Simulation summary

thermal ALD of ScSi on Sc/Si-terminated ScSi(010) (axes c < a < b) from ScCp2Cl, then Si2H6, doses: 10 Pa for 2 s then 100 Pa for 10 s, with 5 s purges | a mean-field microkinetic model on RPBE//rev-vdW-DF2 (worse than guessing on published processes) (remark: this model missed its lab check; the model has no silicide that is richer in Si; the model has no sink for the precursor's carbon, so any that stays limits growth; no growth of ScSi; that may be false, as this functional puts deposition too far uphill) | net Sc growth per cycle (100 °C): 0.00 atoms/nm²